Ag3 Na1 S2 (Fd$\bar{3}$m, no. 227) by r²SCAN => energy separation ΔE to the next valence band 0.00 eV
Rb2SF6 (Fm-3m) by r²SCAN => energy separation ΔE to the next valence band 2.77 eV
Al2 Cl8 Ga1 In1 (P$\bar{3}$m1, no. 164) by r2SCAN+rVV10 => energy separation ΔE to the next valence band 0.62 eV
Cs4 Se8 Sm3 Tm1 (R$\bar{3}$m, no. 166) by r2SCAN+rVV10 => energy separation ΔE to the next valence band 0.00 eV
Li1 O2 Tm1 (Pnma, no. 62) by r²SCAN => energy separation ΔE to the next valence band 0.00 eV
Bi1 Ga1 O3 (P4mm, no. 99) by r²SCAN => energy separation ΔE to the next valence band 1.12 eV
HfO2 (C2/m) by r²SCAN => energy separation ΔE to the next valence band 0.01 eV
F5 Li1 Te1 (Cc, no. 9) by r²SCAN => energy separation ΔE to the next valence band 0.04 eV
Ba2 S2 Se2 Sn1 (P2$_1$/m, no. 11) by r2SCAN+rVV10 => energy separation ΔE to the next valence band 0.33 eV
Cu3 Li3 S8 Ta2 (I222, no. 23) by r²SCAN => energy separation ΔE to the next valence band 0.09 eV
Po2 Ra1 Tl2 (R$\bar{3}$m, no. 166) by r2SCAN+rVV10 => energy separation ΔE to the next valence band 0.64 eV
C16H15N3O5 (P-1) by r2SCAN+rVV10 => energy separation ΔE to the next valence band 0.06 eV
O5 S1 Zn2 (C2/m, no. 12) by r²SCAN => energy separation ΔE to the next valence band 0.11 eV
Br4 Hg1 Pb1 Tl2 (C2/m, no. 12) by r2SCAN+rVV10 => energy separation ΔE to the next valence band 0.87 eV
Cs2 Hf1 Pm2 Te6 (C2/m, no. 12) by r2SCAN+rVV10 => energy separation ΔE to the next valence band 0.00 eV
ilmenite-type CuVO3 (R-3) by r²SCAN => energy separation ΔE to the next valence band 0.00 eV
F8 Mg1 Na6 (Fm$\bar{3}$m, no. 225) by r²SCAN => energy separation ΔE to the next valence band 0.00 eV
Al1 Cu1 Ge1 Se4 (I$\bar{4}$, no. 82) by r²SCAN => energy separation ΔE to the next valence band 0.00 eV
InO (I4/mmm) by r²SCAN => energy separation ΔE to the next valence band 1.48 eV
Tl2BeBr4 (P21/m) by r2SCAN+rVV10 => energy separation ΔE to the next valence band 0.03 eV
Cs2TlBr3 (C2/m) by r2SCAN+rVV10 => energy separation ΔE to the next valence band 0.00 eV
Tl2ScGaCl6 (R-3) by r2SCAN+rVV10 => energy separation ΔE to the next valence band 0.85 eV
Bi1 Na4 S8 Y3 (R$\bar{3}$m, no. 166) by r²SCAN => energy separation ΔE to the next valence band 0.46 eV
Rb2HgSe (Fm-3m) by r2SCAN+rVV10 => energy separation ΔE to the next valence band 0.27 eV
Ge1 Pt1 S2 Se1 (C2/m, no. 12) by r2SCAN+rVV10 => energy separation ΔE to the next valence band 0.30 eV
Fr2AgGaCl6 (Fm-3m) by r2SCAN+rVV10 => energy separation ΔE to the next valence band 0.00 eV
Ba1 Hf1 Se3 (Cmcm, no. 63) by r2SCAN+rVV10 => energy separation ΔE to the next valence band 0.00 eV
ThTiO4 (I41/amd) by r²SCAN => energy separation ΔE to the next valence band 0.00 eV
I1 Ir1 O6 Sr1 (P312, no. 149) by r²SCAN => energy separation ΔE to the next valence band 0.01 eV
Cl1 O1 Tm1 (R$\bar{3}$m, no. 166) by r2SCAN+rVV10 => energy separation ΔE to the next valence band 0.28 eV
H5 Rb1 Si1 (Ima2, no. 46) by r²SCAN => energy separation ΔE to the next valence band 0.34 eV
C15H13BrO4 (P-1) by r2SCAN+rVV10 => energy separation ΔE to the next valence band 0.00 eV